When H2O at the β-Si3N4(0001) surface, 6.0 Si–H bonds and 6.0 NH per nm² (coverage 0.67 per nm², intact) is calculated with HSE06-D3//r²SCAN+rVV10 (remark: not checked against measurements), the adsorption energy (negative if bound) is -0.38 eV. We ran r²SCAN+rVV10 on the etch step (*Ge)(*Si)SiF2 + F(g) → (*Si)SiF3 + *Ge• (F• breaking the Si-Ge back bond, from the Si side; once the site has reacted with 1 F2; Ge in place of one of the site's Si neighbours) on silicon (100)-(2×1) with a single fluorine on each dimer atom (1.18 nm² cell) (remark: this method missed its lab check on barriers; no saddle was found; semilocal DFT tends to lower or remove radicals' barriers; the path was followed in a higher electronic state) and found that its activation barrier relative to the initial state is 0.00 eV. We ran DFT-r2SCAN on wurtzite-type Al0.75Sc0.25N with calcium substituted on 8.33% and hafnium on 8.33% of the cation sites (stress-free, one quasi-random Al28Sc12Hf4Ca4N48 cell, single domain) (remark: not checked against measurements) and found that its piezoelectric stress constant e33 is 2.52 C m⁻², its piezoelectric stress constant e31 is -0.70 C m⁻², its piezoelectric stress constant e15 is -0.26 C m⁻² and its substrate-clamped piezoelectric coefficient (e31,f) is -2.36 C m⁻². We ran ωB97M-V/SMD//B3LYP-D4 on aqueous Ga-As scission with H3PO4 as the etching species (GaCl2(H2O)-AsH2 cluster for GaAs) (3 further explicit waters, etchant at 1 mol/L, a path on which the metal first binds the new group) (remark: this method missed its lab check; includes the metal's uptake of water; the metal may hold too few waters) and found that its ΔE_elec of the reactant complex vs. separated reactants is -56.1 kJ/mol, its electronic energy ΔE of the first TS (formation of the gallium-oxygen bond) with the isolated reactants as zero is -29.4 kJ/mol, its electronic energy of INT1 (scissile bond intact, new group other than water bound to the metal) relative to the isolated reactants is -77.3 kJ/mol, its electronic energy ΔE of the second TS (transfer of 2 H) measured from the separated reactants is -16.6 kJ/mol, its electronic energy of the second intermediate (bond intact, new non-water ligand on the metal) relative to separated reactants is -52.5 kJ/mol and its E_elec(TS3, Ga–As cleavage) − ΣE_elec(isolated reactants) is -51.0 kJ/mol.